Nb$_3$TiC$_2$Ge$_2$ (space group P3m1); rev-vdW-DF2 (remark: doubtful: it includes the strain energy of another functional's geometry); ΔE$_f$: -0.6 eV per atom
Fe$_5$SiAs (space group P4/mmm), biaxial ε$_∥$ = -3%, (001) plane; PBEsol+DMFT; long-time d-shell moment in the paramagnet (maximum over sites): 1.533 μ_B; largest equal-time local magnetic moment of any d shell: 2.172 μ_B